{"compound": "removal of one neutral fluorine atom from XeF₃⁺ in vacuum to leave XeF₂⁺", "method": "ωB97M-V//ωB97X-D3(BJ)", "remark": "not checked against measurements", "D(0 K) [eV]": 1.68}
{"compound": "dissociation of gaseous Sc(NH₂)₃⁻ into Sc(NH₂)₂⁻ and NH₂", "method": "ωB97M-V//ωB97X-D3(BJ)", "remark": "not checked against measurements; the ion is at best metastable", "D(0 K) [eV]": 3.72}
{"compound": "the gas-phase dissociation SiEtF2⁻ → SiEtF⁻ + F", "method": "ωB97M-V//ωB97X-D3(BJ)", "remark": "not checked against measurements", "D(0 K) [eV]": 6.43}
{"compound": "SiClI₂⁻ + Br dissociation channel of isolated SiClBrI₂⁻", "method": "ωB97M-V//ωB97X-D3(BJ)", "remark": "not checked against measurements", "D(0 K) [eV]": 1.99}
{"compound": "the gas-phase dissociation ZnEt2(OH2)⁻ (in loosely held pieces) → ZnEt(OH2) + C2H5⁻", "method": "ωB97M-V//ωB97X-D3(BJ)", "remark": "not checked against measurements; the ion is at best metastable; a dipole-bound anion wouldn't show in this basis", "D(0 K) [eV]": 2.79}
{"compound": "gas-phase dissociation GeCl3(acac)⁺ (rearranged) → GeCl3 + acac⁺ (rearranged)", "system": "acac: acetylacetonato", "method": "ωB97M-V//ωB97X-D3(BJ)", "remark": "not checked against measurements", "D(0 K) [eV]": 2.34}
{"compound": "gas-phase dissociation C2F5CN⁻ (much stretched) → C2F5 + CN⁻", "system": "parent molecule: pentafluoropropionitrile", "method": "ωB97M-V//ωB97X-D3(BJ)", "remark": "not checked against measurements", "D(0 K) [eV]": 1.23}
{"compound": "the gas-phase dissociation CHF2CF2CHF2⁻ (in loosely held pieces) → CHF2CF2CF2⁻ + H", "system": "parent molecule: 1,1,2,2,3,3-hexafluoropropane", "method": "ωB97M-V//ωB97X-D3(BJ)", "remark": "not checked against measurements; the ion is at best metastable", "D(0 K) [eV]": 2.32}
{"compound": "Zn(NiPr₂) + Cl⁺ dissociation channel of isolated ZnCl(NiPr₂)⁺", "method": "ωB97M-V//ωB97X-D3(BJ)", "remark": "not checked against measurements", "D(0 K) [eV]": 10.16}
{"compound": "the gas-phase dissociation CuS⁺ → Cu + S⁺", "method": "ωB97M-V//ωB97X-D3(BJ)", "remark": "not checked against measurements", "D(0 K) [eV]": 4.76}
{"compound": "the gas-phase dissociation SiHFI2⁺ → SiHFI⁺ + I", "method": "ωB97M-V//ωB97X-D3(BJ)", "remark": "not checked against measurements", "D(0 K) [eV]": 1.26}
{"compound": "the gas-phase dissociation SnI4⁻ → SnI3 + I⁻", "method": "ωB97M-V//ωB97X-D3(BJ)", "remark": "not checked against measurements", "D(0 K) [eV]": 2.01}
{"compound": "gas-phase dissociation AsMe2⁺ → AsMe + CH3⁺", "method": "ωB97M-V//ωB97X-D3(BJ)", "remark": "not checked against measurements", "D(0 K) [eV]": 4.53}
{"compound": "NbF₄(PH₃)⁻ + F dissociation channel of isolated NbF₅(PH₃)⁻", "method": "ωB97M-V//ωB97X-D3(BJ)", "remark": "not checked against measurements; a ground state's spin is unsure", "D(0 K) [eV]": 5.72}
{"compound": "dissociation of B(NH₂)₂⁺ into B(NH₂) and NH₂⁺ in the gas phase", "method": "ωB97M-V//ωB97X-D3(BJ)", "remark": "not checked against measurements", "D(0 K) [eV]": 9.27}
{"compound": "gas-phase dissociation Rh(allyl)(CO)2⁺ → Rh(CO)2⁺ + allyl", "method": "ωB97M-V//ωB97X-D3(BJ)", "remark": "not checked against measurements; a ground state's spin is unsure", "D(0 K) [eV]": 3.21}
{"compound": "gas-phase dissociation WPhF5⁺ (rearranged) → WPhF4⁺ + F", "method": "ωB97M-V//ωB97X-D3(BJ)", "remark": "not checked against measurements", "D(0 K) [eV]": 2.95}
{"compound": "CF₃ loss from the weakly bound gas-phase complex CF₃CH₂OCF₂CHF₂⁻ to give CHF₂CF₂OCH₂⁻", "system": "parent molecule: 1,1,2,2-tetrafluoroethyl 2,2,2-trifluoroethyl ether", "method": "ωB97M-V//ωB97X-D3(BJ)", "remark": "not checked against measurements", "D(0 K) [eV]": 3.82}
{"compound": "gas-phase dissociation Pt(MeCp)⁻ (rearranged) → Pt + MeCp⁻", "method": "ωB97M-V//ωB97X-D3(BJ)", "remark": "not checked against measurements; far from the other functionals; a ground state's spin is unsure", "D(0 K) [eV]": 2.17}
{"compound": "the gas-phase dissociation BH2(SMe)⁺ → BH2 + SMe⁺", "method": "ωB97M-V//ωB97X-D3(BJ)", "remark": "not checked against measurements", "D(0 K) [eV]": 4.33}
{"compound": "the gas-phase dissociation SeF4⁻ → SeF3 + F⁻", "method": "ωB97M-V//ωB97X-D3(BJ)", "remark": "not checked against measurements", "D(0 K) [eV]": 2.79}
{"compound": "gas-phase dissociation SiH2(iBu)⁺ → SiH(iBu) + H⁺", "method": "ωB97M-V//ωB97X-D3(BJ)", "remark": "not checked against measurements", "D(0 K) [eV]": 9.56}
{"compound": "gas-phase dissociation AlH2Et⁺ → AlH2 + C2H5⁺", "method": "ωB97M-V//ωB97X-D3(BJ)", "remark": "not checked against measurements", "D(0 K) [eV]": 2.43}
{"compound": "the gas-phase dissociation Ru(MeCp)(dmpd)⁺ → Ru(dmpd)⁺ + MeCp", "system": "dmpd: 2,4-dimethylpentadienyl", "method": "ωB97M-V//ωB97X-D3(BJ)", "remark": "not checked against measurements", "D(0 K) [eV]": 4.39}